Computed values

SrAuSbTe3 (P2_1/m), (010) facet, 4.4-Å-thick slab by r2SCAN meta-GGA → computed lowest direct band-gap energy E_dir 0.922 eV
LiO2Cl (P4_2/ncm), ultrathin sheet, 1L by GW (G₀W₀@PBEsol) (remark: doubtful) → computed lowest direct band-gap energy E_dir 7.342 eV
Fr4RbBr5 (Immm), (100) facet, 7.7-Å-thick slab by r2SCAN meta-GGA → electron affinity 1.44 eV
Mg3Rh3In (R-3m) by MACE-MPA-0 (machine-learned potential) → isotropic shear modulus μ (Hill approximation) 51.96 GPa, VRH Young's modulus 131.3 GPa, C11 175.4 GPa, C12 64.02 GPa, C13 51.64 GPa, C33 150.4 GPa